SnPbTe2 (space group P4/mmm) by r²SCAN => excess enthalpy over a mechanical mixture of Fm-3m PbTe and Fm-3m SnTe 7.278 meV/atom